## gas-phase formation of GeCl(OH)3 and HCl from GeCl2(OH)2 and H2O by protonolysis
transition-state theory with Eckart tunneling on PBE0-D3(BJ)//ωB97X-D3(BJ) results
remark: the same calculation in ωB97M-V missed its lab check on rates; part of the path wasn't followed, so the barrier may be higher
decadic logarithm of the reaction rate constant in cm³ per molecule per second at 100 °C in the high-pressure limit: -21.5
decadic logarithm of the reaction rate constant in cm³ per molecule per second at 200 °C in the high-pressure limit: -20.0
decadic logarithm of the reaction rate constant in cm³ per molecule per second at 300 °C in the high-pressure limit: -19.1
decadic logarithm of the reaction rate constant in cm³ per molecule per second at 400 °C in the high-pressure limit: -18.4

## ligand-exchange pathway from HfH(CH3O)3 + SiH4 to HfH2(CH3O)2 + SiH3OCH3 in the gas phase
transition-state theory with Eckart tunneling on PW6B95-D3(BJ)//ωB97X-D3(BJ) results
remark: not checked against measurements
decadic logarithm of the reaction rate constant in cm³ per molecule per second at 100 °C in the high-pressure limit: -22.0
decadic logarithm of the reaction rate constant in cm³ per molecule per second at 200 °C in the high-pressure limit: -19.2
decadic logarithm of the reaction rate constant in cm³ per molecule per second at 300 °C in the high-pressure limit: -18.0
decadic logarithm of the reaction rate constant in cm³ per molecule per second at 400 °C in the high-pressure limit: -17.2

## ligand-exchange pathway from SiH2Br2 + BH3 to SiH3Br + BH2Br in the gas phase
transition-state theory with Eckart tunneling on r2SCAN-D4//ωB97X-D3(BJ) results
remark: not checked against measurements
decadic logarithm of the reaction rate constant in cm³ per molecule per second at 100 °C in the high-pressure limit: -17.5
decadic logarithm of the reaction rate constant in cm³ per molecule per second at 200 °C in the high-pressure limit: -16.6
decadic logarithm of the reaction rate constant in cm³ per molecule per second at 300 °C in the high-pressure limit: -16.0
decadic logarithm of the reaction rate constant in cm³ per molecule per second at 400 °C in the high-pressure limit: -15.6

## Rh(CH2CHCH2)(CO)2 + HBr → RhH(CH2CHCH2)Br(CO)2 (gas phase, oxidative addition)
transition-state theory with Eckart tunneling on r2SCAN-D4//ωB97X-D3(BJ) results
remark: the same calculation in ωB97M-V missed its lab check on rates; may be far slower at low pressure
decadic logarithm of the reaction rate constant in cm³ per molecule per second at 100 °C in the high-pressure limit: -18.2
decadic logarithm of the reaction rate constant in cm³ per molecule per second at 200 °C in the high-pressure limit: -17.2
decadic logarithm of the reaction rate constant in cm³ per molecule per second at 300 °C in the high-pressure limit: -16.5
decadic logarithm of the reaction rate constant in cm³ per molecule per second at 400 °C in the high-pressure limit: -16.0

## gas-phase formation of Ru(HCOO)Cl3 and HCl from RuCl4 and HCOOH by protonolysis
transition-state theory with Eckart tunneling on r2SCAN-D4//ωB97X-D3(BJ) results
remark: the same calculation in ωB97M-V missed its lab check on rates; a ground state's spin is unsure; needs a change of spin, so may be far slower; another path, which needs no crossing of spins, may set the rate
log10 of the triplet-channel high-pressure limiting rate coefficient in cm³ molecule⁻¹ s⁻¹ at 100 °C: -14.7
log10 of the triplet-channel high-pressure limiting rate coefficient in cm³ molecule⁻¹ s⁻¹ at 200 °C: -14.4
log10 of the triplet-channel high-pressure limiting rate coefficient in cm³ molecule⁻¹ s⁻¹ at 300 °C: -14.2
log10 of the triplet-channel high-pressure limiting rate coefficient in cm³ molecule⁻¹ s⁻¹ at 400 °C: -14.0

## the gas-phase protolysis Rh(OH)2Cl + H2O → Rh(OH)3 + HCl
transition-state theory with Eckart tunneling on CCSD(T)//ωB97X-D3(BJ) results
remark: the same calculation in ωB97M-V missed its lab check on rates; its basis overbinds saddles with such heavy atoms, so the barrier is probably too low
decadic logarithm of the reaction rate constant in cm³ per molecule per second at 100 °C in the high-pressure limit: -21.6
decadic logarithm of the reaction rate constant in cm³ per molecule per second at 200 °C in the high-pressure limit: -19.8
decadic logarithm of the reaction rate constant in cm³ per molecule per second at 300 °C in the high-pressure limit: -18.6
decadic logarithm of the reaction rate constant in cm³ per molecule per second at 400 °C in the high-pressure limit: -17.7

## ligand-exchange pathway from HfH3(CH3O) + AlH3 to HfH4 + AlH2(CH3O) in the gas phase
transition-state theory with Eckart tunneling on CCSD(T)//ωB97X-D3(BJ) results
remark: not checked against measurements; in ωB97M-V at 300 °C it's limited by the products' separation, so only an upper bound; overstated, as the saddle lies below the reactants; the pair may be trapped as a complex; its basis overbinds saddles with such heavy atoms, so the barrier is probably too low
decadic logarithm of the reaction rate constant in cm³ per molecule per second at 100 °C in the high-pressure limit: -22.5
decadic logarithm of the reaction rate constant in cm³ per molecule per second at 200 °C in the high-pressure limit: -19.7
decadic logarithm of the reaction rate constant in cm³ per molecule per second at 300 °C in the high-pressure limit: -17.8
decadic logarithm of the reaction rate constant in cm³ per molecule per second at 400 °C in the high-pressure limit: -16.5

## the gas-phase protolysis GeH3I + HI → GeH2I2 + H2
transition-state theory with Eckart tunneling on PBE0-D3(BJ)//ωB97X-D3(BJ) results
remark: the same calculation in ωB97M-V missed its lab check on rates
decadic logarithm of the reaction rate constant in cm³ per molecule per second at 100 °C in the high-pressure limit: -31.1
decadic logarithm of the reaction rate constant in cm³ per molecule per second at 200 °C in the high-pressure limit: -27.2
decadic logarithm of the reaction rate constant in cm³ per molecule per second at 300 °C in the high-pressure limit: -24.6
decadic logarithm of the reaction rate constant in cm³ per molecule per second at 400 °C in the high-pressure limit: -22.8

## homogeneous gas reaction Ta(CH3)3Cl2 + CH3 → Ta(CH3)3Cl + CH3Cl (abstraction route)
transition-state theory with Eckart tunneling on ωB97M-V//ωB97X-D3(BJ) results
remark: not checked against measurements; strong spin-orbit coupling is left out
decadic logarithm of the reaction rate constant in cm³ per molecule per second at 100 °C in the high-pressure limit: -24.7
decadic logarithm of the reaction rate constant in cm³ per molecule per second at 200 °C in the high-pressure limit: -22.1
decadic logarithm of the reaction rate constant in cm³ per molecule per second at 300 °C in the high-pressure limit: -20.3
decadic logarithm of the reaction rate constant in cm³ per molecule per second at 400 °C in the high-pressure limit: -19.1

## ligand-exchange pathway from ReF6 + SiH2Cl2 to ReHF5 + SiHCl2F in the gas phase
transition-state theory with Eckart tunneling on PBE0-D3(BJ)//ωB97X-D3(BJ) results
remark: not checked against measurements; strong spin-orbit coupling is left out
decadic logarithm of the reaction rate constant in cm³ per molecule per second at 100 °C in the high-pressure limit: -25.6
decadic logarithm of the reaction rate constant in cm³ per molecule per second at 200 °C in the high-pressure limit: -23.3
decadic logarithm of the reaction rate constant in cm³ per molecule per second at 300 °C in the high-pressure limit: -21.8
decadic logarithm of the reaction rate constant in cm³ per molecule per second at 400 °C in the high-pressure limit: -20.7

## the gas-phase protolysis Ni(CH2CHCH2)Cp + PH3 → Ni(CH2CHCH2)(PH2) + CpH
transition-state theory with Eckart tunneling on ωB97M-V//ωB97X-D3(BJ) results
remark: this method missed its lab check on rates
decadic logarithm of the reaction rate constant in cm³ per molecule per second at 100 °C in the high-pressure limit: -28.8
decadic logarithm of the reaction rate constant in cm³ per molecule per second at 200 °C in the high-pressure limit: -25.6
decadic logarithm of the reaction rate constant in cm³ per molecule per second at 300 °C in the high-pressure limit: -23.4
decadic logarithm of the reaction rate constant in cm³ per molecule per second at 400 °C in the high-pressure limit: -21.9

## gas-phase ligand exchange SiH2(OCH3)2 + SiH4 → 2 SiH3OCH3
transition-state theory with Eckart tunneling on PW6B95-D3(BJ)//ωB97X-D3(BJ) results
remark: not checked against measurements; part of the path wasn't followed, so the barrier may be higher
decadic logarithm of the reaction rate constant in cm³ per molecule per second at 100 °C in the high-pressure limit: -27.6
decadic logarithm of the reaction rate constant in cm³ per molecule per second at 200 °C in the high-pressure limit: -24.6
decadic logarithm of the reaction rate constant in cm³ per molecule per second at 300 °C in the high-pressure limit: -22.7
decadic logarithm of the reaction rate constant in cm³ per molecule per second at 400 °C in the high-pressure limit: -21.2

## the gas-phase ligand exchange SiH2I2 + SiF4 → SiHFI2 + SiHF3
transition-state theory with Eckart tunneling on r2SCAN-D4//ωB97X-D3(BJ) results
remark: not checked against measurements
decadic logarithm of the reaction rate constant in cm³ per molecule per second at 100 °C in the high-pressure limit: -37.4
decadic logarithm of the reaction rate constant in cm³ per molecule per second at 200 °C in the high-pressure limit: -32.6
decadic logarithm of the reaction rate constant in cm³ per molecule per second at 300 °C in the high-pressure limit: -29.4
decadic logarithm of the reaction rate constant in cm³ per molecule per second at 400 °C in the high-pressure limit: -27.1

## ligand-exchange pathway from VOCl3 + SiH2Cl2 to VH(O)Cl2 + SiHCl3 in the gas phase
transition-state theory with Eckart tunneling on CCSD(T)//ωB97X-D3(BJ) results
remark: not checked against measurements; its basis overbinds saddles with such heavy atoms, so the barrier is probably too low
decadic logarithm of the reaction rate constant in cm³ per molecule per second at 100 °C in the high-pressure limit: -29.3
decadic logarithm of the reaction rate constant in cm³ per molecule per second at 200 °C in the high-pressure limit: -26.3
decadic logarithm of the reaction rate constant in cm³ per molecule per second at 300 °C in the high-pressure limit: -24.4
decadic logarithm of the reaction rate constant in cm³ per molecule per second at 400 °C in the high-pressure limit: -23.0

## the gas-phase protolysis Mo((CH3)3CN)2(N(CH3)2)2 + N2H4 → Mo((CH3)3CN)2(N(CH3)2)(NH2NH) + HN(CH3)2
transition-state theory with Eckart tunneling on ωB97M-V//ωB97X-D3(BJ) results
remark: this method missed its lab check on rates
decadic logarithm of the reaction rate constant in cm³ per molecule per second at 100 °C in the high-pressure limit: -21.8
decadic logarithm of the reaction rate constant in cm³ per molecule per second at 200 °C in the high-pressure limit: -20.6
decadic logarithm of the reaction rate constant in cm³ per molecule per second at 300 °C in the high-pressure limit: -19.8
decadic logarithm of the reaction rate constant in cm³ per molecule per second at 400 °C in the high-pressure limit: -19.1

## the gas-phase protolysis RuOF4 + (CH3)3CNH2 → RuO((CH3)3CNH)F3 + HF
transition-state theory with Eckart tunneling on r2SCAN-D4//ωB97X-D3(BJ) results
remark: the same calculation in ωB97M-V missed its lab check on rates; overstated, as the saddle lies below the reactants
decadic logarithm of the reaction rate constant in cm³ per molecule per second at 100 °C in the high-pressure limit: -9.5
decadic logarithm of the reaction rate constant in cm³ per molecule per second at 200 °C in the high-pressure limit: -9.5
decadic logarithm of the reaction rate constant in cm³ per molecule per second at 300 °C in the high-pressure limit: -10.0
decadic logarithm of the reaction rate constant in cm³ per molecule per second at 400 °C in the high-pressure limit: -10.6

## ligand-exchange pathway from Ta(CH3O)5 + SiH2Cl2 to Ta(CH3O)4Cl + SiH2ClOCH3 in the gas phase
transition-state theory with Eckart tunneling on r2SCAN-D4//ωB97X-D3(BJ) results
remark: not checked against measurements; overstated, as the saddle lies below the reactants
decadic logarithm of the reaction rate constant in cm³ per molecule per second at 100 °C in the high-pressure limit: -12.5
decadic logarithm of the reaction rate constant in cm³ per molecule per second at 200 °C in the high-pressure limit: -13.4
decadic logarithm of the reaction rate constant in cm³ per molecule per second at 300 °C in the high-pressure limit: -13.9
decadic logarithm of the reaction rate constant in cm³ per molecule per second at 400 °C in the high-pressure limit: -14.2

## ligand-exchange pathway from TaHI4 + SiH4 to TaH2I3 + SiH3I in the gas phase
transition-state theory with Eckart tunneling on PBE0-D3(BJ)//ωB97X-D3(BJ) results
remark: not checked against measurements
decadic logarithm of the reaction rate constant in cm³ per molecule per second at 100 °C in the high-pressure limit: -23.8
decadic logarithm of the reaction rate constant in cm³ per molecule per second at 200 °C in the high-pressure limit: -21.6
decadic logarithm of the reaction rate constant in cm³ per molecule per second at 300 °C in the high-pressure limit: -20.1
decadic logarithm of the reaction rate constant in cm³ per molecule per second at 400 °C in the high-pressure limit: -19.1

## gas-phase formation of W(CH3O)3F3 and HF from W(CH3O)2F4 and CH3OH by protonolysis
transition-state theory with Eckart tunneling on ωB97M-V//ωB97X-D3(BJ) results
remark: this method missed its lab check on rates
decadic logarithm of the reaction rate constant in cm³ per molecule per second at 100 °C in the high-pressure limit: -22.3
decadic logarithm of the reaction rate constant in cm³ per molecule per second at 200 °C in the high-pressure limit: -20.8
decadic logarithm of the reaction rate constant in cm³ per molecule per second at 300 °C in the high-pressure limit: -19.8
decadic logarithm of the reaction rate constant in cm³ per molecule per second at 400 °C in the high-pressure limit: -19.0

## gas-phase reaction Mo(N(CH3)2)4 + Si(NH2)4 → Mo(NHSi(NH2)3)(N(CH3)2)3 + HN(CH3)2, second reactant: a molecular model of an amino group; surface modeled: silicon nitride
transition-state theory with Eckart tunneling on PBE0-D3(BJ)//ωB97X-D3(BJ) results
remark: not checked against measurements; another of the model's groups binds in the highest saddle, which may lie too low
decadic logarithm of the reaction rate constant in cm³ per molecule per second at 100 °C in the high-pressure limit: -21.8
decadic logarithm of the reaction rate constant in cm³ per molecule per second at 200 °C in the high-pressure limit: -20.6
decadic logarithm of the reaction rate constant in cm³ per molecule per second at 300 °C in the high-pressure limit: -19.8
decadic logarithm of the reaction rate constant in cm³ per molecule per second at 400 °C in the high-pressure limit: -19.2

## ligand-exchange pathway from SiBr4 + SiCl4 to SiBr3Cl + SiBrCl3 in the gas phase
transition-state theory with Eckart tunneling on r2SCAN-D4//ωB97X-D3(BJ) results
remark: not checked against measurements
decadic logarithm of the reaction rate constant in cm³ per molecule per second at 100 °C in the high-pressure limit: -44.4
decadic logarithm of the reaction rate constant in cm³ per molecule per second at 200 °C in the high-pressure limit: -38.1
decadic logarithm of the reaction rate constant in cm³ per molecule per second at 300 °C in the high-pressure limit: -34.0
decadic logarithm of the reaction rate constant in cm³ per molecule per second at 400 °C in the high-pressure limit: -31.0

## Rh(CH2CHCH2)(CO) + HF → RhH(CH2CHCH2)F(CO) (gas phase, oxidative addition)
transition-state theory with Eckart tunneling on CCSD(T)//ωB97X-D3(BJ) results
remark: the same calculation in ωB97M-V missed its lab check on rates; may be far slower at low pressure; its basis overbinds saddles with such heavy atoms, so the barrier is probably too low
decadic logarithm of the reaction rate constant in cm³ per molecule per second at 100 °C in the high-pressure limit: -19.0
decadic logarithm of the reaction rate constant in cm³ per molecule per second at 200 °C in the high-pressure limit: -17.8
decadic logarithm of the reaction rate constant in cm³ per molecule per second at 300 °C in the high-pressure limit: -17.0
decadic logarithm of the reaction rate constant in cm³ per molecule per second at 400 °C in the high-pressure limit: -16.3

## gas-phase ligand exchange Mo((CH3)3CN)2(N(CH3)2)2 + BH3 → MoH((CH3)3CN)2(N(CH3)2) + BH2N(CH3)2
transition-state theory with Eckart tunneling on PBE0-D3(BJ)//ωB97X-D3(BJ) results
remark: not checked against measurements; in ωB97M-V at 300 °C it's limited by collisions, so only an upper bound; overstated, as the saddle lies below the reactants
decadic logarithm of the reaction rate constant in cm³ per molecule per second at 100 °C in the high-pressure limit: -9.2
decadic logarithm of the reaction rate constant in cm³ per molecule per second at 200 °C in the high-pressure limit: -9.2
decadic logarithm of the reaction rate constant in cm³ per molecule per second at 300 °C in the high-pressure limit: -9.1
decadic logarithm of the reaction rate constant in cm³ per molecule per second at 400 °C in the high-pressure limit: -9.1

## gas-phase protolysis Sc(Me-amd)Cp2 + CH3OH → Sc(Me-amd)(CH3O)Cp + CpH, Me-amd: N,N'-dimethylacetamidinate
transition-state theory with Eckart tunneling on ωB97M-V//ωB97X-D3(BJ) results
remark: this method missed its lab check on rates
decadic logarithm of the reaction rate constant in cm³ per molecule per second at 100 °C in the high-pressure limit: -21.2
decadic logarithm of the reaction rate constant in cm³ per molecule per second at 200 °C in the high-pressure limit: -20.0
decadic logarithm of the reaction rate constant in cm³ per molecule per second at 300 °C in the high-pressure limit: -19.1
decadic logarithm of the reaction rate constant in cm³ per molecule per second at 400 °C in the high-pressure limit: -18.5

## gas-phase ligand exchange NiH(tmeda)Cl + BH3 → NiH2(tmeda) + BH2Cl, tmeda: tetramethylethylenediamine
transition-state theory with Eckart tunneling on PBE0-D3(BJ)//ωB97X-D3(BJ) results
remark: not checked against measurements; in ωB97M-V at 300 °C it's limited by the products' separation, so only an upper bound; a ground state's spin is unsure; needs a change of spin, so may be far slower; overstated, as the saddle lies below the reactants; the pair may be trapped as a complex
log10 of the triplet-channel high-pressure limiting rate coefficient in cm³ molecule⁻¹ s⁻¹ at 100 °C: -16.7
log10 of the triplet-channel high-pressure limiting rate coefficient in cm³ molecule⁻¹ s⁻¹ at 200 °C: -15.2
log10 of the triplet-channel high-pressure limiting rate coefficient in cm³ molecule⁻¹ s⁻¹ at 300 °C: -14.1
log10 of the triplet-channel high-pressure limiting rate coefficient in cm³ molecule⁻¹ s⁻¹ at 400 °C: -13.4

## RhCl3 + H2S → RhH(SH)Cl3 (gas phase, oxidative addition)
transition-state theory with Eckart tunneling on ωB97M-V//ωB97X-D3(BJ) results
remark: this method missed its lab check on rates; a ground state's spin is unsure; needs a change of spin, so may be far slower; another path, which needs no crossing of spins, may set the rate; may be far slower at low pressure
log10 of the triplet-channel high-pressure limiting rate coefficient in cm³ molecule⁻¹ s⁻¹ at 100 °C: -18.0
log10 of the triplet-channel high-pressure limiting rate coefficient in cm³ molecule⁻¹ s⁻¹ at 200 °C: -16.9
log10 of the triplet-channel high-pressure limiting rate coefficient in cm³ molecule⁻¹ s⁻¹ at 300 °C: -16.2
log10 of the triplet-channel high-pressure limiting rate coefficient in cm³ molecule⁻¹ s⁻¹ at 400 °C: -15.6

## Co(CO)3 + CH4 → CoH(CH3)(CO)3 (gas phase, oxidative addition)
transition-state theory with Eckart tunneling on PW6B95-D3(BJ)//ωB97X-D3(BJ) results
remark: the same calculation in ωB97M-V missed its lab check on rates; may be far slower at low pressure
decadic logarithm of the reaction rate constant in cm³ per molecule per second at 100 °C in the high-pressure limit: -26.4
decadic logarithm of the reaction rate constant in cm³ per molecule per second at 200 °C in the high-pressure limit: -23.4
decadic logarithm of the reaction rate constant in cm³ per molecule per second at 300 °C in the high-pressure limit: -21.4
decadic logarithm of the reaction rate constant in cm³ per molecule per second at 400 °C in the high-pressure limit: -19.9

## reaction of SnCl4 with Si2Cl6 to form Sn(SiCl3)Cl3 and SiCl4 in the gas phase
transition-state theory with Eckart tunneling on r2SCAN-D4//ωB97X-D3(BJ) results
remark: not checked against measurements
decadic logarithm of the reaction rate constant in cm³ per molecule per second at 100 °C in the high-pressure limit: -51.4
decadic logarithm of the reaction rate constant in cm³ per molecule per second at 200 °C in the high-pressure limit: -43.8
decadic logarithm of the reaction rate constant in cm³ per molecule per second at 300 °C in the high-pressure limit: -38.8
decadic logarithm of the reaction rate constant in cm³ per molecule per second at 400 °C in the high-pressure limit: -35.2

## the gas-phase silylation Ir(hfac)(CO)2 + Si2H6 → Ir(SiH3)(CO)2 + SiH3OC(CF3)(CHC(CF3)(O)), hfac: hexafluoroacetylacetonate
transition-state theory with Eckart tunneling on PW6B95-D3(BJ)//ωB97X-D3(BJ) results
remark: not checked against measurements
decadic logarithm of the reaction rate constant in cm³ per molecule per second at 100 °C in the high-pressure limit: -25.4
decadic logarithm of the reaction rate constant in cm³ per molecule per second at 200 °C in the high-pressure limit: -23.2
decadic logarithm of the reaction rate constant in cm³ per molecule per second at 300 °C in the high-pressure limit: -21.7
decadic logarithm of the reaction rate constant in cm³ per molecule per second at 400 °C in the high-pressure limit: -20.7

## gas-phase abstraction Cu(P(CH3)3)Cp + OH → Cu(P(CH2)(CH3)2)Cp + H2O
transition-state theory with Eckart tunneling on PW6B95-D3(BJ)//ωB97X-D3(BJ) results
remark: not checked against measurements; in ωB97M-V at 300 °C it's limited by collisions, so only an upper bound; overstated, as the saddle lies below the reactants
decadic logarithm of the reaction rate constant in cm³ per molecule per second at 100 °C in the high-pressure limit: -9.3
decadic logarithm of the reaction rate constant in cm³ per molecule per second at 200 °C in the high-pressure limit: -9.2
decadic logarithm of the reaction rate constant in cm³ per molecule per second at 300 °C in the high-pressure limit: -9.2
decadic logarithm of the reaction rate constant in cm³ per molecule per second at 400 °C in the high-pressure limit: -9.2

## the gas-phase oxidative addition CuCp + SiH2Cl2 → Cu(SiH2Cl)CpCl
transition-state theory with Eckart tunneling on PBE0-D3(BJ)//ωB97X-D3(BJ) results
remark: the same calculation in ωB97M-V missed its lab check on rates; overstated, as the saddle lies below the reactants; may be far slower at low pressure
decadic logarithm of the reaction rate constant in cm³ per molecule per second at 100 °C in the high-pressure limit: -9.5
decadic logarithm of the reaction rate constant in cm³ per molecule per second at 200 °C in the high-pressure limit: -9.6
decadic logarithm of the reaction rate constant in cm³ per molecule per second at 300 °C in the high-pressure limit: -10.0
decadic logarithm of the reaction rate constant in cm³ per molecule per second at 400 °C in the high-pressure limit: -10.6

## ligand-exchange pathway from RhCl(PF3)2 + SiH2I2 to RhI(PF3)2 + SiH2ClI in the gas phase
transition-state theory with Eckart tunneling on PW6B95-D3(BJ)//ωB97X-D3(BJ) results
remark: not checked against measurements; overstated, as the saddle lies below the reactants
decadic logarithm of the reaction rate constant in cm³ per molecule per second at 100 °C in the high-pressure limit: -9.7
decadic logarithm of the reaction rate constant in cm³ per molecule per second at 200 °C in the high-pressure limit: -9.9
decadic logarithm of the reaction rate constant in cm³ per molecule per second at 300 °C in the high-pressure limit: -10.8
decadic logarithm of the reaction rate constant in cm³ per molecule per second at 400 °C in the high-pressure limit: -11.5